K2MgNp2S6 (C2/m), 237Np Mössbauer spectrum / r²SCAN+rVV10 / Np Mössbauer isomer shift with respect to NpAl2: -5 mm/s
Mg5NpN5 (C2/m), 237Np Mössbauer spectrum / r²SCAN / Np Mössbauer isomer shift with respect to NpAl2: -55 mm/s
K3AcNp2Se6 (C2/m), 237Np Mössbauer spectrum / r²SCAN+rVV10 / Np Mössbauer isomer shift with respect to NpAl2: 24 mm/s
NpO3 (I4/mcm), 237Np Mössbauer spectrum / r²SCAN / Np Mössbauer isomer shift with respect to NpAl2: -55 mm/s
CaNpTiO6 (P-31c), 237Np Mössbauer spectrum / r²SCAN / Np Mössbauer isomer shift with respect to NpAl2: -60 mm/s
BaUNpS6 (P-31c), 237Np Mössbauer spectrum / r²SCAN+rVV10 / Np Mössbauer isomer shift with respect to NpAl2: -4 mm/s
Ba3U2NpO9 (P-3m1), 237Np Mössbauer spectrum / r²SCAN / Np Mössbauer isomer shift with respect to NpAl2: -11 mm/s
Sr2UNpO6 (P2_1/c), 237Np Mössbauer spectrum / r²SCAN / Np Mössbauer isomer shift with respect to NpAl2: -8 mm/s
Cs4NpPu3Se8 (R-3m), 237Np Mössbauer spectrum / r²SCAN+rVV10 / Np Mössbauer isomer shift with respect to NpAl2: 22 mm/s
Rb3TlNp2Te6 (C2/m), 237Np Mössbauer spectrum / r²SCAN+rVV10 / Np Mössbauer isomer shift with respect to NpAl2: 10 mm/s
Rb3PaNp3S8 (R-3m), 237Np Mössbauer spectrum / r²SCAN+rVV10 / Np Mössbauer isomer shift with respect to NpAl2: 22 mm/s
Np(PO4)F2 (Pmmn), 237Np Mössbauer spectrum / r²SCAN+rVV10 / Np Mössbauer isomer shift with respect to NpAl2: -37 mm/s
Rb2NpI2Cl4 (I4/mmm), 237Np Mössbauer spectrum / r²SCAN / Np Mössbauer isomer shift with respect to NpAl2: -4 mm/s
KNpTaO6 (Imma), 237Np Mössbauer spectrum / r²SCAN / Np Mössbauer isomer shift with respect to NpAl2: -63 mm/s
Na4LaNp3Se8 (R-3m), 237Np Mössbauer spectrum / r²SCAN+rVV10 / Np Mössbauer isomer shift with respect to NpAl2: 23 mm/s
Na2PbNpBr8 (P2/m), 237Np Mössbauer spectrum / r²SCAN / Np Mössbauer isomer shift with respect to NpAl2: -1 mm/s
NpSi2 (I41/amd), 237Np Mössbauer spectrum / r²SCAN / Np Mössbauer isomer shift with respect to NpAl2: 16 mm/s
Na2NpGeTe4 (P2/m), 237Np Mössbauer spectrum / r²SCAN+rVV10 / Np Mössbauer isomer shift with respect to NpAl2: 4 mm/s
Tl3UNp2S6 (C2/m), 237Np Mössbauer spectrum / r²SCAN+rVV10 / Np Mössbauer isomer shift with respect to NpAl2: 22 mm/s
CdScNpO6 (P-31c), 237Np Mössbauer spectrum / r²SCAN / Np Mössbauer isomer shift with respect to NpAl2: -81 mm/s / eQV_zz(Np): 65.92 mm/s / electric field gradient (EFG) Vzz at neptunium nuclei: 33.7 ×10²¹ V/m² / Np quadrupolar asymmetry parameter ηQ: 0.00
NpHTeI (R3m), 237Np Mössbauer spectrum / r²SCAN+rVV10 / Np Mössbauer isomer shift with respect to NpAl2: 10 mm/s
K3CeNp2S6 (C2/m), 237Np Mössbauer spectrum / r²SCAN+rVV10 / Np Mössbauer isomer shift with respect to NpAl2: 21 mm/s
Na3Y3NpSe8 (R-3m), 237Np Mössbauer spectrum / r²SCAN+rVV10 / Np Mössbauer isomer shift with respect to NpAl2: -2 mm/s
NpNiSn (Pnma), 237Np Mössbauer spectrum / r²SCAN / Np Mössbauer isomer shift with respect to NpAl2: 9 mm/s